- Ag4Al3GaSe8 [P1, triclinic]: r²SCANh (remark: doubtful: it includes the strain energy of another functional's geometry) mixing enthalpy with respect to Pna21 AgAlSe2 and Pna21 AgGaSe2 0.541 meV/atom
- Ag4AlGa3Se8 [P1, triclinic]: r²SCAN+SOC (remark: doubtful: it includes the strain energy of another functional's geometry) mixing enthalpy with respect to Pna21 AgAlSe2 and Pna21 AgGaSe2 0.716 meV/atom